r²SCAN gives RbLaO2 (R-3m) a computed EP at the smallest direct gap of 0.48 eV.